BaIr2As2 (No. 139) by AM05 => formation energy -0.6 eV/atom
Mn2CoZn (P4mm) by mBEEF => theoretical band gap 0.0 eV